Simulation summary

compound  symmetry  functional  E$_{form}$ [eV atom⁻¹]
Y$_2$Au$_2$Sn  P4$_2$/mnm  r2SCAN meta-GGA  -0.92
Ca$_2$Ni$_3$Ga$_4$  Fmmm  r2SCAN meta-GGA  -0.39
Fr3RhO3  P21/m  r2SCAN+rVV10  -1.20
Ni$_3$RhTe$_8$  C2/m  r2SCAN+rVV10  -0.30